Simulation summary

W<sub>2</sub>MoSi<sub>6</sub> [C222, no. 21]; DFT (PBEsol); longest W bond length in the first coordination shell: 2.664 Å
PbWS<sub>2</sub>Se<sub>2</sub> [P2/m, no. 10], -0.8% strain applied along the [001] axis; rev-vdW-DF2; longest W bond length in the first coordination shell: 2.511 Å; mean transverse normal strain: 0.305 %
TaWMo<sub>2</sub> [P2/m, no. 10], (001)-plane biaxial strain: -1%; DFT (PBE); longest W bond length in the first coordination shell: 2.803 Å; strain perpendicular to the (001) plane: 0.983 %
W<sub>2</sub>Mo [Cmme, no. 67], (001)-plane biaxial strain: +2.4%; r2SCAN meta-GGA; longest W bond length in the first coordination shell: 2.814 Å; strain perpendicular to the (001) plane: -1.878 %
NbWMo<sub>6</sub> [Pmmm, no. 47], +2.4% strain applied along the [100] axis; DFT (PBE); longest W bond length in the first coordination shell: 2.768 Å; mean transverse normal strain: -0.570 %
WGeSi [Cm, no. 8], +2% strain applied along the [010] axis; DFT-LDA; longest W bond length in the first coordination shell: 2.716 Å; mean transverse normal strain: -0.289 %
ordered W<sub>0.5</sub>Mo<sub>0.5</sub>PI [Pmc2<sub>1</sub>, no. 26], at 2 GPa; r2SCAN+D3(BJ); longest W bond length in the first coordination shell: 2.979 Å; volume change: -4.465 %
ordered W<sub>0.25</sub>Mo<sub>0.75</sub>Se<sub>2</sub> [Pmm2, no. 25]; PBE+D3(BJ); longest W bond length in the first coordination shell: 2.532 Å
NbW<sub>3</sub>Se<sub>8</sub> [Imm2, no. 44], -4.5% strain applied along the [001] axis; PBE+D3(BJ); longest W bond length in the first coordination shell: 2.546 Å; mean transverse normal strain: 0.857 %
Bi2TiWO8 [C2], +2.4% uniaxial strain along [010]; DFT (PBE); longest W bond length in the first coordination shell: 1.890 Å; mean transverse normal strain: -0.329 %
IrWO<sub>5</sub> [Amm2, no. 38], (001)-plane biaxial strain: +1.6%; DFT (PBE); longest W bond length in the first coordination shell: 2.043 Å; strain perpendicular to the (001) plane: -0.580 %
WMo<sub>6</sub> [Fmmm, no. 69], (010)-plane biaxial strain: -1%; DFT (PBEsol); longest W bond length in the first coordination shell: 2.721 Å; strain perpendicular to the (010) plane: 0.901 %
WSi<sub>3</sub>O<sub>8</sub> [C2, no. 5], +1% strain applied along the [001] axis; DFT (PBEsol); longest W bond length in the first coordination shell: 1.875 Å; mean transverse normal strain: -0.163 %
NbWCN [Pmma, no. 51]; r2SCAN meta-GGA; longest W bond length in the first coordination shell: 2.227 Å
VW [Cmmm, no. 65]; DFT (PBE); longest W bond length in the first coordination shell: 2.711 Å
ordered WGe<sub>0.2</sub>Si<sub>1.8</sub> [Imm2, no. 44], -3.6% strain applied along the [010] axis; DFT (PBEsol); longest W bond length in the first coordination shell: 2.691 Å; mean transverse normal strain: 0.802 %
ordered AlW<sub>0.5</sub>Mo<sub>0.5</sub> [C2/m, no. 12], (001)-plane biaxial strain: -2%; r2SCAN meta-GGA; longest W bond length in the first coordination shell: 3.304 Å; strain perpendicular to the (001) plane: 1.251 %
TaW<sub>2</sub>MoS<sub>8</sub> [Pmm2, no. 25], +1.6% strain applied along the [100] axis; PBE+D3(BJ); longest W bond length in the first coordination shell: 2.421 Å; mean transverse normal strain: -0.265 %
ordered W<sub>0.75</sub>Mo<sub>0.25</sub> [P2/m, no. 10], (100)-plane biaxial strain: -0.8%; DFT (PBE); longest W bond length in the first coordination shell: 2.778 Å; strain perpendicular to the (100) plane: 0.695 %
WMoGeSi3 [Amm2]; DFT (PBE); longest W bond length in the first coordination shell: 2.725 Å
ordered W<sub>0.75</sub>Mo<sub>0.25</sub>C [Amm2, no. 38]; DFT (PBE); longest W bond length in the first coordination shell: 2.207 Å
WMoO6 [P21/m], +2.25% biaxial strain in the (001) plane; rev-vdW-DF2; longest W bond length in the first coordination shell: 2.132 Å; strain perpendicular to the (001) plane: -3.194 %
NbWSi<sub>4</sub> [P2<sub>1</sub>/m, no. 11], (001)-plane biaxial strain: -1.2%; DFT (PBEsol); longest W bond length in the first coordination shell: 2.652 Å; strain perpendicular to the (001) plane: 0.378 %
W3MoS4Se4 [Pmm2], -2% biaxial strain in the (010) plane; PBE+D3(BJ); longest W bond length in the first coordination shell: 2.513 Å; strain perpendicular to the (010) plane: 0.715 %